DFT results

| compound | system | functional | remark | migration barrier of the pair of substitutional Ge and a vacancy on Rh sites (along [-101]) [eV] | migration barrier of the pair of substitutional Ge and a vacancy on Rh sites (along [1-21]) [eV] |
|---|---|---|---|---|---|
| Ge diffusion along the Rh(111)/O-terminated α-quartz SiO2(0001) coincidence interface | 13:4 supercell match, relative rotation 13.9°, with the strain (-1.5% and -1.5%) applied to SiO2 | RPBE | the same calculation in r2SCAN missed its lab check; an idealized interface | 2.02 | 2.02 |